Simulation summary

Cu$_{2}$BeGeSe$_{4}$ [I-4, #82] by r2SCAN meta-GGA => volume 20.3 A^3/atom
Mg$_{2}$HfIn$_{3}$ (131) [Cmmm, #65] by r2SCAN meta-GGA => γ$_{surf}$ 0.83 J m⁻²
KBiW$_{2}$O$_{8}$ [C2/c, #15] by HSE06 hybrid DFT => volume 13.9 A^3/atom
MgSnSb2 [I-42d], compare: mixture by LDA against the same mixture relaxed again => formation energy with respect to competing phases (LDA) 53 meV/atom